Simulation summary

NbCo2 (P6_3/mmc, #194), +1.6% biaxial strain in the (0001) plane, other dimensions held
functional: HISS
DOS near EF (about ±0.4 eV): 0.380 states/eV per atom
spin polarization P close to the Fermi level: 12.14 %
highest spin moment of any atom: 2.131 μ_B

Ba3Pb2Ge2 (Immm)
functional: PET-OMat-S (machine-learned potential)
B0: 28 GPa

IrNi3Ge2Si2 (Pm, #6), -1.2% uniaxial strain along [001]
functional: r2SCAN
DOS near EF (about ±0.2 eV): 0.273 states/eV per atom
energy relative to the unstrained structure: 1.077 meV atom⁻¹
longitudinal stress in uniaxial tension (+) or compression (−): -2.150 GPa

CoGe (P6_3/mmc, #194), started as P63/mmc
functional: r2SCAN+rVV10
average volume per atom: 13.2 Å^3/atom

CI4 (Fdd2, #43)
functional: rev-vdW-DF2
theoretical direct gap Eg,dir: 1.113 eV

TeAs2 (P-3m1), at 1 GPa
functional: LDA
theoretical Eg: 0.00 eV

Cu2PbSe2Te (Imm2)
functional: PET-OMat-S (machine-learned potential)
G_VRH: 11.58 GPa
Young's modulus E in the Hill approximation: 32.17 GPa
isotropic Poisson ratio (VRH): 0.389
longitudinal sound velocity vl (polycrystalline): 3.141 km s⁻¹
S-wave velocity of the polycrystalline material: 1.338 km s⁻¹
Debye temperature (elastic): 151.0 K

SiCl4 (I-43m), at 1 GPa
functional: GW (G₀W₀@HSE06)
theoretical Eg: 9.33 eV